Calculated properties

Compound & Symmetry & Case & Functional & Remark & Result \\
\hline
Pd5Au4Ag2 & P-1 & - & HSE06 & doubtful & density of states within about 0.4 eV of the Fermi level 0.281 states/eV per atom \\
monoclinic Ta$_{17}$VN$_9$ & Cm & - & optB88-vdW & - & density of states within about 0.4 eV of the Fermi level 0.405 states/eV per atom \\
1T-vanadium disulfide & - & - & rVV10+SOC & - & density of states within about 0.4 eV of the Fermi level 0.620 states/eV per atom; largest spin moment on one atom 0.611 μB; largest orbital moment on one atom, in size 0.008 μB \\
hexagonal Ru$_6$Ge$_2$Si & P-62m & - & WC & - & density of states within about 0.4 eV of the Fermi level 1.200 states/eV per atom \\
cubic Mo$_3$Al$_2$C & P4$_1$32 & point defect $\mathrm{Cu_{Mo}}$, 1 in 12 & MS0 & - & density of states within about 0.4 eV of the Fermi level 0.531 states/eV per atom \\
tetragonal Ti$_2$MnIr$_2$CuGa$_2$ & P-4m2 & point defect $\mathrm{Ir_{Cu}}$ (q = 0), 32-atom cell & r²SCAN & - & density of states within about 0.4 eV of the Fermi level 0.338 states/eV per atom \\
orthorhombic lanthanum titanium trioxide & Pnma & point defect $\mathrm{F_{O}}$ (5-fold site), 4.17% F & HSE12s & doubtful: the cells may differ in a second way, such as a distortion that only some of them made, so their differences needn't come from the stated change & density of states within about 0.4 eV of the Fermi level 0.215 states/eV per atom \\
hexagonal SrPdP & P-6m2 & - & HISS & doubtful & density of states within about 0.4 eV of the Fermi level 0.263 states/eV per atom \\